Calculated properties

At the r²SCAN level, tin-119 Mössbauer spectra of SnGaBaH [P3m1, #156] shows a tin isomer shift referenced to SnO2 or CaSnO3 of 1.86 mm/s, a Sn Mössbauer ΔEQ of 1.30 mm/s, an electric field gradient Vzz at Sn of -15.7 ×10²¹ V/m² and a (Vxx − Vyy)/Vzz at the Sn site of 0.00.

At the r²SCAN level, the 119Sn Mössbauer spectrum of NdPdSn [Pnma] shows a tin isomer shift referenced to SnO2 or CaSnO3 of 1.74 mm/s, a Sn Mössbauer ΔEQ of -0.82 mm/s, an electric field gradient Vzz at Sn of 9.95 ×10²¹ V/m² and a (Vxx − Vyy)/Vzz at the Sn site of 0.06.

At the r²SCAN level, the 119Sn Mössbauer spectrum of HfTcRhSn [F-43m] shows a tin isomer shift referenced to SnO2 or CaSnO3 of 1.23 mm/s and a Sn Mössbauer ΔEQ of 0.00 mm/s.

According to r²SCAN, tin-119 Mössbauer spectra of SnPd5 [Cmme, #67] has a tin isomer shift referenced to SnO2 or CaSnO3 of 1.47 mm/s, a Sn Mössbauer ΔEQ of 0.19 mm/s, an electric field gradient Vzz at Sn of -2.24 ×10²¹ V/m² and a (Vxx − Vyy)/Vzz at the Sn site of 0.33.

According to r²SCAN, tin-119 Mössbauer spectra of Sn2Hf [Fddd, #70] has a tin isomer shift referenced to SnO2 or CaSnO3 of 1.99 mm/s, a Sn Mössbauer ΔEQ of 1.39 mm/s, an electric field gradient Vzz at Sn of -15.9 ×10²¹ V/m² and a (Vxx − Vyy)/Vzz at the Sn site of 0.58.

At the r²SCAN level, tin-119 Mössbauer spectra of SnAg6Sb [Pmm2, #25] shows a tin isomer shift referenced to SnO2 or CaSnO3 of 2.09 mm/s, a Sn Mössbauer ΔEQ of 0.14 mm/s, an electric field gradient Vzz at Sn of -1.62 ×10²¹ V/m² and a (Vxx − Vyy)/Vzz at the Sn site of 0.20.

According to r2SCAN+rVV10, tin-119 Mössbauer spectra of SnAgYCl6 [P-31c, #163] has a tin isomer shift referenced to SnO2 or CaSnO3 of 4.37 mm/s, a Sn Mössbauer ΔEQ of -0.04 mm/s, an electric field gradient Vzz at Sn of 0.45 ×10²¹ V/m² and a (Vxx − Vyy)/Vzz at the Sn site of 0.00.

At the r²SCAN level, tin-119 Mössbauer spectra of SnAg4Sr2Ge3 [P-4m2, #115] shows a tin isomer shift referenced to SnO2 or CaSnO3 of 2.19 mm/s, a Sn Mössbauer ΔEQ of 1.20 mm/s, an electric field gradient Vzz at Sn of -14.5 ×10²¹ V/m² and a (Vxx − Vyy)/Vzz at the Sn site of 0.00.